Calculated properties

1. ZrO$_{2}$(001) (monoclinic, clean surface), ordered monolayer of the phosphonic acid C8H19O3P (R-PO(OH)2 → RPO3H* + H*, R = octyl, H* on a surface anion): optB88-vdW on rev-vdW-DF2 geometries (remark: not checked against measurements; the surface may rebuild to a lower form; a small difference, which magnifies errors; at one density or more, protons moved, so the layer isn't quite the equation's product; at one density or more, includes a rearrangement of the surface) incremental reaction energy per added molecule (2.48 → 3.73 nm⁻², negative if exothermic) -3.8 eV
2. (111) face of bare aluminum, ordered monolayer of the carboxylic acid C13H26O2 (R-COOH → RCOO* + ½ H2, R = dodecyl): r²SCAN+rVV10 on rev-vdW-DF2 geometries (remark: not checked against measurements; a thicker slab binds a little more weakly; a small difference, which magnifies errors) incremental reaction energy per added molecule (3.63 → 4.15 nm⁻², negative if exothermic) -3.0 eV, incremental reaction energy per added molecule (4.15 → 4.84 nm⁻², negative if exothermic) -2.8 eV
3. bare tetragonal SrTiO3(001), TiO2-ended, ordered monolayer of the thiol C4H10S (R-SH → RS* + H*, R = butyl, H* on a surface anion): optB88-vdW on rev-vdW-DF2 geometries (remark: not checked against measurements; a small difference, which magnifies errors; at one density or more, protons moved, so the layer isn't quite the equation's product) incremental reaction energy per added molecule (3.30 → 4.95 nm⁻², negative if exothermic) -1.6 eV
4. clean rutile TiO$_{2}$(110), ordered monolayer of the carboxylic acid C7HF5O2 (R-COOH → RCOO* + H*, R = pentafluorophenyl, H* on a surface anion): rev-vdW-DF2 (remark: not checked against measurements; sensitive to the slab's thickness; a small difference, which magnifies errors) incremental reaction energy per added molecule (2.09 → 2.61 nm⁻², negative if exothermic) -1.9 eV, incremental reaction energy per added molecule (2.61 → 3.49 nm⁻², negative if exothermic) -1.8 eV
5. bare Ti(0001), ordered monolayer of the phosphonic acid C10H6F17O3P (R-PO(OH)2 → RPO3H* + ½ H2, R = 1H,1H,2H,2H-perfluorodecyl): optB88-vdW on rev-vdW-DF2 geometries (remark: not checked against measurements; r2SCAN+rVV10's magnetism here may be an artefact; a small difference, which magnifies errors; at one density or more, a packing with broken molecules is lower, so the layer may not last; at one density or more, without spin, though the layer may be magnetic; at one density or more, a packing that reacted further is lower, so the layer may not last) incremental reaction energy per added molecule (2.69 → 3.37 nm⁻², negative if exothermic) -4.9 eV
6. clean rutile SnO$_{2}$(110), ordered monolayer of the phosphonic acid C6H7O3P (R-PO(OH)2 → RPO3H* + H*, R = phenyl, H* on a surface anion): r²SCAN+rVV10 on rev-vdW-DF2 geometries (remark: not checked against measurements; sensitive to the slab's thickness; a small difference, which magnifies errors; at one density or more, not every molecule is bonded to the surface; at one density or more, protons moved, so the layer isn't quite the equation's product; at one density or more, a proton has passed between the heads, so the equation gives their average form) incremental reaction energy per added molecule (3.11 → 4.66 nm⁻², negative if exothermic) -1.3 eV
7. unfunctionalized RuO$_{2}$(110), ordered monolayer of the alcohol C4H10O (R-OH → RO* + H*, R = butyl, H* on a surface anion): r²SCAN+rVV10 on rev-vdW-DF2 geometries (remark: not checked against measurements; r2SCAN+rVV10's magnetism here may be an artefact; a small difference, which magnifies errors; at one density or more, without spin, though the layer may be magnetic) incremental reaction energy per added molecule (2.55 → 3.40 nm⁻², negative if exothermic) -1.1 eV
8. bare NiAl(110), ordered monolayer of the thiol C11H24S (R-SH → RS* + ½ H2, R = undecyl): r²SCAN+rVV10 on rev-vdW-DF2 geometries (remark: not checked against measurements; a small difference, which magnifies errors) incremental reaction energy per added molecule (3.46 → 4.33 nm⁻², negative if exothermic) -1.8 eV